Task: estimate the r2SCAN result for CoIrAl6 in Cm, #8.
Answer: magnetic moment 0.18 μB per atom

Q: What does PBEsol give for a (0001) thin film of Pd3Cu (thickness ≈ 9 Å, Mn substituted for the outermost Cu)?
A: The magnetic moment is 0.65 μB per atom.

Task: estimate the HSE12s result for RuCo2Ni2(001) in C2/m, #12 (thickness t = 10.6 Å) (remark: doubtful: the cells may be in different spin or electronic states, so their differences needn't come from the stated change).
Answer: magnetic moment 1.63 μB per atom

Task: estimate the r2SCAN result for Sc6CoNiIn4 in I4/mmm, #139.
Answer: magnetic moment 0.04 μB per atom

Q: What does r2SCAN give for PuOCl(100) in P4/nmm, #129 (thickness t = 3.9 Å)?
A: The magnetic moment is 1.67 μB per atom.

Q: What does HSE06 give for ZrMnCu4 in F-43m, #216?
A: The magnetic moment is 0.68 μB per atom.

Task: estimate the PBEsol result for U2PN2(10-11) in P-3m1, #164 (thickness t = 11.6 Å).
Answer: magnetic moment 0.45 μB per atom

Task: estimate the PBEsol result for Rb2VCl3F(100) in Immm, #71 (thickness t = 8.4 Å) (remark: not the ground state).
Answer: magnetic moment 0.43 μB per atom

Q: What does HSE06 give for GdPt2Ge2 in P4/nmm, #129?
A: The magnetic moment is 1.48 μB per atom.

Q: What does LDA give for IrNi3(110) in P4/mmm, #123 (thickness t = 7.3 Å)?
A: The magnetic moment is 0.46 μB per atom.

Q: What does PBEsol give for post-perovskite CaRhO3?
A: The magnetic moment is 0.19 μB per atom.

Task: estimate the PBEsol result for ilmenite CoTiO3(0001) (thickness t = 13.8 Å).
Answer: magnetic moment 0.60 μB per atom

Q: What does r2SCAN give for the (11-20) surface of MnFe2Ni in P3m1 (4.9 Å film)?
A: The magnetic moment is 2.68 μB per atom.

Q: What does r2SCAN give for Co3IrGa4 in Pmmm, #47?
A: The magnetic moment is 0.22 μB per atom.

Task: estimate the PBEsol result for LiTl2TiCl6(10-10) in R-3, #148 (thickness t = 6.0 Å).
Answer: magnetic moment 0.10 μB per atom

Task: estimate the HSE06 result for a (110) thin film of Ru2CoCuAl4 (thickness ≈ 8 Å, Ni substituted for the outermost Al).
Answer: magnetic moment 0.69 μB per atom

Task: estimate the PBEsol result for the (110) surface of Mn3Co5Ni2 in P4/mmm (5.2 Å film) (remark: not the ground state).
Answer: magnetic moment 2.09 μB per atom

Task: estimate the r2SCAN+D3(BJ) result for a two-dimensional structure of TiCl3 in C2/c, #15 (2L).
Answer: magnetic moment 0.25 μB per atom

Q: What does PBEsol give for Ba2MnB2O6 in C2/m (remark: not the ground state)?
A: The magnetic moment is 0.45 μB per atom.

Task: estimate the PBEsol result for FePdP(100) in P4/nmm, #129 (thickness t = 10.8 Å).
Answer: magnetic moment 0.24 μB per atom

Task: estimate the TM result for a two-dimensional structure of VTe4 in P4/nbm, #125 (2L).
Answer: magnetic moment 0.24 μB per atom

Q: What does PBEsol+SOC give for a (0001) thin film of CoNi2 (t_film ≈ 12 Å, surface ∥ parent {111}_cubic)?
A: The magnetic moment is 1.01 μB per atom.

Task: estimate the optB88-vdW result for TaFe2Pt(100) in I-4m2, #119 (thickness t = 7.4 Å).
Answer: magnetic moment 0.97 μB per atom

Task: estimate the PBEsol result for BaCuCrTe3 in P21/m.
Answer: magnetic moment 0.50 μB per atom

Q: What does HSE06 give for PdCo2Ge2(100) in P4/mbm, #127 (thickness t = 6.8 Å)?
A: The magnetic moment is 0.62 μB per atom.

Q: What does HSE06 give for a (0001) film of Co3Pd (about 8 Å thick, with Ni for the outermost Pd)?
A: The magnetic moment is 1.65 μB per atom.

Task: estimate the PBEsol result for Fe3Co4Ge2(0001) in P-3m1, #164 (thickness t = 14.8 Å).
Answer: magnetic moment 1.47 μB per atom

Task: estimate the PBEsol result for the (101) surface of CaFe2Si2 in I4/mmm (10.8 Å film).
Answer: magnetic moment 0.33 μB per atom

Q: What does r2SCAN give for La3CrAl3Ge2(10-10) in P-62m, #189 (thickness t = 12.4 Å)?
A: The magnetic moment is 0.42 μB per atom.

Q: What does HSE03 give for the (100) surface of YbFe4Ge2 in P42/mnm (10.6 Å film)?
A: The magnetic moment is 1.52 μB per atom.

Task: estimate the rev-vdW-DF2 result for MnPt4Co5 in P4/m, #83.
Answer: magnetic moment 1.28 μB per atom

Task: estimate the WC result for RuCo2Ni2Al5(110) in P4mm, #99 (thickness t = 4.1 Å).
Answer: magnetic moment 0.08 μB per atom